DFT results

Calculations on the gas-phase protolysis Rh(CH2CHCHCH2)Cp + CH<sub>3</sub>CH<sub>2</sub>OH → Rh(CH<sub>2</sub>CHCHCH<sub>2</sub>)(CH<sub>3</sub>CH<sub>2</sub>O) + CpH with transition-state theory with Eckart tunneling on PW6B95-D3(BJ)//ωB97X-D3(BJ) (remark: the same calculation in ωB97M-V missed its lab check on rates) yield a log10 k at 100 °C (high-pressure limit, k in cm³ molecule⁻¹ s⁻¹) of -34.8, a log10 k at 200 °C (high-pressure limit, k in cm³ molecule⁻¹ s⁻¹) of -30.6, a log10 k at 300 °C (high-pressure limit, k in cm³ molecule⁻¹ s⁻¹) of -27.8 and a log10 k at 400 °C (high-pressure limit, k in cm³ molecule⁻¹ s⁻¹) of -25.8.
With transition-state theory with Eckart tunneling on r2SCAN-D4//ωB97X-D3(BJ), we obtain for the gas-phase ligand exchange Sc(Me-amd)Cp2 + SiH3N(CH3)2 → Sc(N(CH3)2)Cp2 + SiH3N(C(CH3)(NCH3))(CH3) (Me-amd: N,N'-dimethylacetamidinate) (remark: not checked against measurements) a log10 k at 100 °C (high-pressure limit, k in cm³ molecule⁻¹ s⁻¹) of -28.2, a log10 k at 200 °C (high-pressure limit, k in cm³ molecule⁻¹ s⁻¹) of -25.9, a log10 k at 300 °C (high-pressure limit, k in cm³ molecule⁻¹ s⁻¹) of -24.4 and a log10 k at 400 °C (high-pressure limit, k in cm³ molecule⁻¹ s⁻¹) of -23.3.